First-principles data

DFT (r2SCAN) run on ytterbium platinum antimonide (YbPtSb) in F4̄3m, (110)-oriented surface, terminated by YbPtSb over YbPtSb finished: directionally averaged tensile surface stress = 1.1 N/m